Computed values

We ran DFT-PBE on ordered Pd$_{3}$Zn$_{0.5}$Hg$_{0.5}$ (space group #187) (remark: doubtful: it includes the strain energy of another functional's geometry) and found that its mixing energy relative to Pd$_{3}$Zn and Pd$_{3}$Hg in the P63/mmc structure is 16.98 meV/atom.